formula & symmetry & functional & result \\
\hline
monoclinic NaTl₃Pa₂S₆ & C2/m & r2SCAN+rVV10 & states at the Fermi level per eV per atom of its element (Tl 6s) 0.005; states at the Fermi level per eV per atom of its element (Tl 6p) 0.089; states at the Fermi level per eV per atom of its element (Pa 6d) 0.31; states at the Fermi level per eV per atom of its element (Pa 5f) 1.61; states at the Fermi level per eV per atom of its element (S 3p) 0.028 \\
tetragonal Hf₃MnRh₂ & P4/mmm & DFT (r2SCAN) & bulk modulus 186 GPa \\
trigonal DyErGeCl₂ & P3m1 & r2SCAN+rVV10 & electron density of states mass 0.98 m_e; effective density of conduction states at 300 K 2.4e+19 per cm³; distance to the next conduction band 2.45 eV; hole mass 0.95 m_e; hole density of states mass 2.3 m_e; effective density of valence states at 300 K 8.7e+19 per cm³ \\
triclinic C₁₂H₁₆NiS₈ & P1 & r2SCAN + spin-orbit coupling & r2SCAN gap with the coupling 0.22 eV \\
CaAg8In4 & I4/mmm & DFT (r2SCAN) & absorption of a small sphere in water (400 to 700 nm) 18 μm²/μm³; absorption of a small sphere in water (700 to 1350 nm) 3.3 μm²/μm³ \\
LaMgSnBi & Pmmm & r2SCAN+rVV10 & mean Bader charge (La) 1.26 e; mean Bader charge (Mg) 1.21 e; mean Bader charge (Sn) -1.20 e; mean Bader charge (Bi) -1.27 e \\
trigonal CaZn₂Sb₂ & P3̄m1 & r2SCAN+rVV10 & mean Bader charge (Ca) 1.42 e; mean Bader charge (Zn) 0.38 e; mean Bader charge (Sb) -1.09 e \\
orthorhombic Zr₃Cu₂Zn₉ & Immm & DFT (r2SCAN) & mean Bader basin volume (Zr) 15.5 Å³; mean Bader basin volume (Cu) 14.3 Å³; mean Bader basin volume (Zn) 15.6 Å³ \\
cubic LaRh₄Bi & F4̄3m & DFT (r2SCAN) & states at the Fermi level per eV per atom of its element (La 5d) 0.13; states at the Fermi level per eV per atom of its element (La 4f) 0.053; states at the Fermi level per eV per atom of its element (Rh 4d) 0.54; states at the Fermi level per eV per atom of its element (Bi 6s) 0.027; states at the Fermi level per eV per atom of its element (Bi 6p) 0.17 \\
orthorhombic Y₃GeO₇ & C222₁ & DFT (r2SCAN) & shear modulus 85.4 GPa; Young's modulus 218 GPa; Poisson ratio 0.27; density 5.41 g/cm³; hydrostatic bulk modulus 159 GPa; universal anisotropy index 0.21 \\
hexagonal BaMg₆Au₄ & P6̄m2 & DFT (r2SCAN) & elastic constant (C11) 87.7 GPa; elastic constant (C12) 49.6 GPa; elastic constant (C13) 48.6 GPa; elastic constant (C33) 89.4 GPa; elastic constant (C44) 27.6 GPa \\
orthorhombic MgMo₂O₅ & Cmcm & r2SCAN+U & elastic constant (C44) 61.5 GPa; elastic constant (C55) 60.6 GPa; elastic constant (C66) 33.8 GPa \\